At the PBEsol level, Ti at the Σ5 (001) twist grain boundary in fcc Rh (one solute atom per 0.72 nm²) (remark: only its sign in r2SCAN was checked against measurements) shows a solute-induced change in the work of separation per solute atom in the Rice-Wang model, lowest-energy site on either fracture surface (negative = embrittling) of -0.17 eV.
According to rev-vdW-DF2, the reaction cyclo[CH(SiH)CHCHCHCH]* → cyclo[CH(Si)CHCHCHCH]* + H* on Si-terminated CoSi2(111) (remark: not checked against measurements) has an energy change of the surface reaction, each species adsorbed on its own of -0.17 eV.
According to transition-state theory with Eckart tunneling on ωB97M-V//ωB97X-D3(BJ) (ωB97X-V for some structures), the gas-phase reaction MoOF4 + SiH(OSiH3)3 → MoH(O)F3 + SiF(OSiH3)3 (second reactant: a molecular model of a hydride; surface modeled: silica) (remark: not checked against measurements; part of the path wasn't followed, so the barrier may be higher) has a log10(k∞/cm³ molecule⁻¹ s⁻¹) at 100 °C of -24.2, a log10(k∞/cm³ molecule⁻¹ s⁻¹) at 200 °C of -22.3, a log10(k∞/cm³ molecule⁻¹ s⁻¹) at 300 °C of -21.1 and a log10(k∞/cm³ molecule⁻¹ s⁻¹) at 400 °C of -20.2.
According to r2SCAN-D4//ωB97X-D3(BJ), the gas-phase dissociative ionization e⁻ + IrMe → Ir + CH3⁺ + 2 e⁻ (remark: not checked against measurements) has a thermochemical reaction threshold ΔE(0 K) of 13.03 eV.
According to r2SCAN, an O atom (bonded to 3 Ga; 3.67 Å from the defect) at interstitial H (charge -1; as a hydroxyl; nearest metals Ga at 2.4 Å, Ga at 2.7 Å, Ga at 2.8 Å, Ga at 2.9 Å and Ga at 3.1 Å) in glassy Ga2O3 (remark: not checked against measurements; a learned potential made the glass; metals trap two of the electrons, and in HSE06 such forms are almost never as stable as charge +1; without the cell's charged background, about 0.2 eV higher per unit of positive charge; with the core hole its sign may differ) has an initial-state O 1s core-level binding energy shift relative to the O average in the defect-free film of 0.01 eV and an O 1s binding energy shift in the initial-state approximation, relative to the same atom without the defect of -0.05 eV.
At the r2SCAN + Boltzmann transport with a constant mean free path level, LaIr3B2 in P6/mmm (r2SCAN structure) (remark: this method missed its lab check; so anisotropic that a polycrystal's value can lie far from the mean) shows an ordinary Hall coefficient R0 at 295 K in a weak field parallel to a (negative for electron-like carriers) of 1.60 ×10⁻¹⁰ m³/C, a RH (ordinary, B → 0, B ∥ c, T = 295 K, negative if electron-like) of 6.30 ×10⁻¹⁰ m³/C and a direction-averaged ordinary low-field Hall coefficient RH at 295 K (negative for electrons) of 3.16 ×10⁻¹⁰ m³/C.
According to r2SCAN-D4//ωB97X-D3(BJ), dissociative ionization of gaseous NiOBr into NiBr + O⁺ + 2 e⁻ by electron impact (remark: not checked against measurements; the double hybrid and the other functionals disagree) has a thermochemical reaction threshold ΔE(0 K) of 17.87 eV.
Experimentally, Ir (fcc, Fm-3m) has a work function of 5.27 eV (298 K). According to RPBE on rescaled PBEsol geometries, the (223) surface of Ir in Fm-3m (unreconstructed, vicinal to (111)) (remark: not checked against measurements) has a work function Φ of 5.2 eV.
According to r2SCAN+rVV10, the band of the umbrella of CH3 bonded to Si (3 modes per cell) at the reacting site after the step Si-H* + SiMe3(NMe2) → Si-SiMe3* + HNMe2 on (0001)-oriented SiC (4H polytype) with one hydrogen atom bonded to each uppermost silicon atom (1.0 nm² per periodic cell) (remark: the product may have lower forms) has a harmonic vibrational frequency (intensity-weighted average) of 1260 cm^-1 and a harmonic frequency ω of the deuterated analog (D for H) of 988 cm^-1.
According to r2SCAN+rVV10, tetrakis(dimethylamido)hafnium adsorbed on a full inhibitor layer of acetic acid (bound by AcOH + OH* → C2H3O2* + H2O; 0.7 per nm²) on methylated amorphous SiO2 (a model of SiOCH), with 2.8 Si-CH3 and 1.4 OH per nm² (1.45 nm² cell) (remark: one patch of a glass that a learned potential made; the slab may have a lower form) has a shortest distance from the molecule's H to the surface's C of 2.61 Å, a h(Hf) of the precursor above the uppermost heavy atom of the unperturbed layer of 0.8 Å and a net Bader charge on the adsorbed molecule of 0.02 e.
According to r2SCAN, the 12 non-hydroxyl O atoms (those within 4 Å of the defect) at interstitial H (charge -1; as a hydroxyl; nearest metals Zn at 2.4 Å, Ga at 2.7 Å, In at 2.8 Å, In at 2.9 Å and Zn at 3.3 Å) in amorphous InGaZnO4 (remark: not checked against measurements; a learned potential made the glass; metals trap two of the electrons, and in HSE06 such forms are almost never as stable as charge +1; includes a lasting rearrangement of the glass; without the cell's charged background, about 0.2 eV higher per unit of positive charge) has an initial-state ⟨EB(defect) − EB(no defect)⟩ for the O 1s level of the same atoms of 0.06 eV.
According to harmonic transition-state theory on rev-vdW-DF2, the reaction cyclo[CH2CHCHCHCHCH]* → C6H6* + H* on Si-terminated C49-TiSi2(021) (axes a < c < b) (remark: this method missed its lab check on barriers; the surface itself rearranges) has a base-10 logarithm of the forward reaction rate constant in s⁻¹ at 200 °C of 4.9, a base-10 logarithm of the forward reaction rate constant in s⁻¹ at 300 °C of 6.7 and a base-10 logarithm of the forward reaction rate constant in s⁻¹ at 400 °C of 7.9.